DFT results

compound, symmetry, case, method, remark, result
NiAs-type PtSb, P63/mmc, "(10-10) surface, 3.7 Å film", DFT (PBE), -, average distance from each atom to its closest neighbor 2.721 Å; film thickness measured between the outermost atomic centers 2.020 Å; min. internuclear distance 2.721 Å
Mo3SeS5, Cm, -, DFT (LDA), -, formation energy from the elements -1.04 eV per atom
ordered Ga0.8Al0.2As(11-20), "Cm, monoclinic", d_slab = 8.1 Å, DFT (PBEsol), -, specific surface energy 0.70 J/m^2
MnFePt, "P3m1, trigonal", -, DFT (LDA), -, average volume per atom 11.7 A^3/atom
Li2TaNbO6, R3, "neutral O interstitial, 40-atom cell", DFT (PBEsol), -, largest atomic shift in the host crystal 0.784 Å
NaLi7HfO6, "P1, triclinic", -, SevenNet-0 (machine-learned potential), -, vt (polycrystal) 3.259 km/s; Debye temperature (elastic) 504.6 K
TaMoSe4, "P-6m2, hexagonal", "Ta(i)^{0}, 24-atom simulation cell, with respect to the elemental phases", PBE+D3(BJ), -, E_f 1.48 eV
HfSn2SiO8, Cmm2, "neutral O vacancy (site 1 of 4), 24-atom cell", HSE06@PBE, -, calculated largest eigenvalue gap in the neighborhood of the Fermi level 2.493 eV; calculated gap between the highest occupied and lowest unoccupied levels 2.493 eV
NbNiSi(110), "F-43m, cubic", d_slab = 7.9 Å, MACE-MPA-0 (machine-learned potential), -, specific surface energy 2.05 J/m^2
Janus PtSSe, -, "two-dimensional (2D) nanosheet, 3-layer slab", PBE+D3(BJ), -, average distance from each atom to its closest neighbor 2.447 Å; thickness between the outermost atoms 12.15 Å; mean interlayer spacing ⟨d⟩ 4.806 Å
NiSi2, "Fm-3m, cubic", -, PW91, -, DOS near EF (about ±0.2 eV) 0.292 states/eV per atom; average Fermi velocity 6.827 10⁵ m/s
BiSb3Se2Te4, "Pm, monoclinic", -, SevenNet-l3i5+D3(BJ) (machine-learned potential), without LO-TO splitting, highest-frequency Γ mode without LO–TO splitting 174 1/cm
rock-salt PbSe, Fm-3m, "(110) surface, 8.6 Å film", DFT (PBEsol), -, specific surface energy 0.37 J/m^2
Sn2Si2S2Te3Se3, -, sheet, DFT (r2SCAN), doubtful: it includes the strain energy of another functional's geometry, formation energy from the elements -0.22 eV per atom
ZnCr2O2Se2, Cm, "neutral Se vacancy (site 1 of 3), 28-atom cell, from the pure elements", r2SCAN+rVV10, doubtful: it includes the strain energy of another functional's geometry, E_f 2.76 eV
tetragonal WSi2, I4/mmm, "(110) surface, 6.8 Å film", DFT (PBE), doubtful: it includes the strain energy of another functional's geometry, specific surface energy 2.31 J/m^2